[HSE06-D3//r²SCAN+rVV10] CO2 adsorbed on Si(110), with one H on each top Si atom, coverage 0.80 per nm², intact (remark: not checked against measurements): adsorption energy (negative if bound) = -0.15 eV
[rev-vdW-DF2] SiH4 adsorbed on Si-terminated C49-TiSi2(021) (axes a < c < b) (remark: this method missed its lab check): adsorption energy (negative if bound) = -0.22 eV
[rev-vdW-DF2//r²SCAN+rVV10] atomic H adsorbed on GaAs(110), with one OH on each top Ga and one H on each top As, coverage 0.74 per nm² (remark: not checked against measurements; the surface is metastable, as it has a lower form; at best metastable, as a reacted form is lower in r2SCAN+rVV10; a bond of the surface opens): adsorption energy (negative if bound) = -0.90 eV, adsorption energy (against half a free H2 molecule) = 1.53 eV
[HSE06-D3//r²SCAN+rVV10] adsorbed NbCl5 on clean anatase-TiO2(101), coverage 0.86 per nm², intact (remark: not checked against measurements; at best metastable, as a reacted form is lower in r2SCAN+rVV10): adsorption energy (negative if bound) = -2.34 eV
[rev-vdW-DF2//r²SCAN+rVV10] SiF2 adsorbed on silanol-terminated α-cristobalite SiO2(101), 4.9 single (non-geminal) silanols per nm², coverage 0.61 per nm², intact (remark: the same calculation in r2SCAN+rVV10 missed its lab check; at best metastable, as a reacted form is lower in r2SCAN+rVV10): adsorption energy (negative if bound) = -0.66 eV
[optB88-vdW//rev-vdW-DF2] AlH2F adsorbate on the Al/Ni-terminated NiAl(110) facet (remark: the same calculation in rev-vdW-DF2 missed its lab check): adsorption energy (negative if bound) = -1.93 eV, formation energy (against Al(s), HF(g) and H2(g)) = -2.60 eV
[rev-vdW-DF2//r²SCAN+rVV10] NEt3 adsorbed on hydroxylated monoclinic ZrO2(-111), with 4.5 bridging OH per nm², coverage 0.75 per nm², intact (remark: not checked against measurements): adsorption energy (negative if bound) = -0.72 eV
[rev-vdW-DF2] HF adsorbed on TiN(111) with a full monolayer of O at the next N lattice sites and 1/3 ML H bonded to the O, coverage 1.08 per nm², intact (remark: not checked against measurements; an idealized termination): adsorption energy (negative if bound) = -0.62 eV